Within r²SCAN-D4//ωB97X-D3(BJ), gaseous NiCpF (name: (cyclopentadienyl)fluoronickel) (remark: the singlet is spin-contaminated, so the true gap is probably about twice this) is found to have an electronic energy difference (singlet minus triplet) of 0.42 eV.
Within PBE0-D3(BJ)//ωB97X-D3(BJ), gaseous CrCp2 (name: bis(cyclopentadienyl)chromium) (remark: the singlet is spin-contaminated, so the true gap is probably about twice this) is found to have an electronic energy difference (singlet minus triplet) of 0.45 eV.